α-cristobalite SiO2(101) with 4.9 Q3 silanols (single Si-OH) per nm², reaction O-Si(OEt)3* → O-Si(OH)(OEt)2* + CH2=CH2 (alkene elimination; following O-H* + Si(OEt)4 → O-Si(OEt)3* + EtOH; the grafted Si is bonded to one O of the surface), in-plane supercell area 1.63 nm² by r2SCAN+rVV10 -> d(O–H) in the product (shorter of the two new bonds) 0.97 Å, larger of the two new oxygen–hydrogen bond lengths in the product structure 0.98 Å